Calculated properties

A Mo atom (bonded to O and 4 Cl, and to O of the surface) of intact adsorbed MoOCl4 on hydroxylated α-quartz SiO₂(0001) (9.7 geminal OH/nm²) (coverage 0.70 per nm²) was studied in r2SCAN+rVV10, where its interatomic distance between bonded Mo and O atoms equals 1.65 angstrom, its minimum Mo–Cl bond length equals 2.29 angstrom, its largest bonded Mo–Cl distance equals 2.35 angstrom, its Mo(adsorbate)-O(surface) bond distance equals 2.47 angstrom and its height relative to the topmost heavy atom of the surface before adsorption equals 2.7 angstrom. Within r2SCAN-D4//ωB97X-D3(BJ), the gas-phase dissociative electron attachment e⁻ + BMe2(OAc) → BMe2 + OAc⁻ (remark: not checked against measurements) is found to have a reaction threshold energy from thermochemistry at 0 K of 2.36 eV.